Q: What does DFT (PBEsol) give for B$_{3}$Al$_{2}$P$_{4}$As (R3m) (remark: without LO-TO splitting)?
A: The highest optical phonon frequency at Γ is 750 cm-1.